First-principles data

Formula  Symmetry  System  Method  Remark  Result
HgSbP  Cm  -  r²SCAN+D3(BJ)  -  density of states N(E) averaged over approximately E$_{F}$ ± 0.2 eV 0.077 states/eV per atom
LaRuIn5  P4/mmm  -  DFT-PBEsol  -  density of states N(E) averaged over approximately E$_{F}$ ± 0.2 eV 0.420 states/eV per atom; G$_{VRH}$ 44.94 GPa; polycrystalline Young's modulus (Hill) 113.1 GPa; elastic constant C$_{11}$ 140.0 GPa; elastic constant C$_{12}$ 38.91 GPa; elastic constant C$_{13}$ 53.76 GPa
PdCu$_{4}$Sb  F$\bar{4}$3m  at a pressure of 8 GPa  r²SCAN+rVV10  -  density of states N(E) averaged over approximately E$_{F}$ ± 0.2 eV 0.368 states/eV per atom
Al$_{2}$Cu  C2/m  -  r²SCAN+SOC  -  density of states N(E) averaged over approximately E$_{F}$ ± 0.2 eV 0.290 states/eV per atom
Mn$_{3}$Al  Fm$\bar{3}$m  -  DFT-PBEsol  not the ground state  density of states N(E) averaged over approximately E$_{F}$ ± 0.2 eV 1.385 states/eV per atom; mean magnitude of the group velocity on the Fermi surface 1.831 10⁵ m/s; DOS spin polarization near E$_{F}$ 23.13 %; largest atomic spin magnetic moment 0.660 μ_B
ZrNb$_{5}$  C2/m  -  DFT (r2SCAN)  -  density of states N(E) averaged over approximately E$_{F}$ ± 0.2 eV 1.416 states/eV per atom
MoSi$_{2}$  Cmcm  -  DFT (LDA)  -  density of states N(E) averaged over approximately E$_{F}$ ± 0.2 eV 0.387 states/eV per atom
TiRhAg  C2/c  -  DFT (r2SCAN)  -  density of states N(E) averaged over approximately E$_{F}$ ± 0.2 eV 0.460 states/eV per atom
ordered Al$_{0.5}$Ga$_{0.5}$Co  Fm$\bar{3}$m  -  HISS  -  density of states N(E) averaged over approximately E$_{F}$ ± 0.2 eV 0.204 states/eV per atom; mean magnitude of the group velocity on the Fermi surface 4.259 10⁵ m/s
Hf2Mo3Pt  R-3m  -  WC  -  density of states N(E) averaged over approximately E$_{F}$ ± 0.2 eV 0.933 states/eV per atom
CaLaAuGa  F$\bar{4}$3m  -  hybrid DFT (HSE06)  -  density of states N(E) averaged over approximately E$_{F}$ ± 0.2 eV 0.510 states/eV per atom; mean magnitude of the group velocity on the Fermi surface 5.928 10⁵ m/s
NbTiMo$_{4}$  Cmm2  -  hybrid DFT (HSE06)  -  density of states N(E) averaged over approximately E$_{F}$ ± 0.2 eV 0.629 states/eV per atom
NiCuSn$_{4}$  P4/mmm  -  HSE12s  -  density of states N(E) averaged over approximately E$_{F}$ ± 0.2 eV 0.341 states/eV per atom; G$_{VRH}$ 20.66 GPa; polycrystalline Young's modulus (Hill) 56.93 GPa; elastic constant C$_{11}$ 89.26 GPa; elastic constant C$_{12}$ 70.33 GPa; elastic constant C$_{13}$ 66.22 GPa
SnV$_{3}$C$_{2}$Ge$_{2}$  Pmm2  -  PBEsol+SOC  -  density of states N(E) averaged over approximately E$_{F}$ ± 0.2 eV 0.827 states/eV per atom; largest atomic spin magnetic moment 1.027 μ_B; highest atom-resolved orbital moment m$_{L}$ in absolute value 0.020 μ_B
La$_{2}$AuGe  Fm$\bar{3}$m  at the lattice parameters of La$_{2}$ZnGe  MS2  -  density of states N(E) averaged over approximately E$_{F}$ ± 0.2 eV 1.127 states/eV per atom; mean magnitude of the group velocity on the Fermi surface 2.551 10⁵ m/s
Ga$_{2}$NP  P3m1  -  DFT-PBEsol  doubtful: the average over energy may be far from the value at the Fermi level itself, and can even change the other way  density of states N(E) averaged over approximately E$_{F}$ ± 0.2 eV 0.086 states/eV per atom